{"formula": "monoclinic hafnium dioxide", "sg": "P21/c", "case": "pair made of an interstitial fluorine atom and an interstitial hydrogen atom (F_i–H_i), net spin 1 μB at charge +1 and 0 μB at charge 0", "xc": "DD-r²SCAN", "remark": "the host also self-traps holes; such values missed their lab check", "vertical absorption energy for exciting a valence band electron to the defect at charge +1 [eV]": 3.16}
{"formula": "beta-trisilicon tetranitride", "case": "sulfur on the nitrogen site (SN), on the N site with 3 Si neighbours at a mean 1.73 Å, net spin 0 μB at charge +1 and 1 μB at charge 0", "xc": "r2SCAN meta-GGA", "remark": "one charge is never the lowest (negative U); such energies were too low in their lab check", "vertical optical transition energy for electron ionization at q = 0 [eV]": 4.17, "vertical optical emission energy, defect to valence band, charge 0 before capture [eV]": 0.82}
{"formula": "α-quartz silicon dioxide", "case": "pair made of gallium on the silicon site and an interstitial hydrogen atom (Ga_Si–H_i), net spin 1 μB at charge -1 and 0 μB at charge -2, in a metastable form at charge -1", "xc": "HSE06 hybrid DFT", "remark": "one charge is never the lowest (negative U); the pair isn't bound at some charges; such energies were too low in their lab check", "vertical optical transition energy for electron ionization at q = -2 [eV]": 4.57, "vertical optical emission energy, defect to valence band, charge -2 before capture [eV]": 3.25}